Simulation summary

formula, space group, case, functional, remark, RPBE dissociative adsorption energy of N2 (adjacent fragments) [eV]
Zr2ThCaSb2, "Pmma, orthorhombic", (001) face, RPBE, "on (001), next to Ca, Sb, Th and Zr", -0.40
GaZnLa, "Pnma, orthorhombic", (101) face, RPBE, "on (101), nearest to Ga", -0.56
CuAcSi, "I41md, tetragonal", (112) face, RPBE, "on the Si side of (112), nearest to Si", -1.12